- hexagonal molybdenum monocarbide (P-6m2), In diffusion via vacancies, on the Mo sublattice, in a pair with one Mo vacancy: optB86b-vdW on r²SCAN geometries (remark: the same calculation in r2SCAN missed its lab check) activation energy for diffusion with a frozen-in vacancy concentration 2.80 eV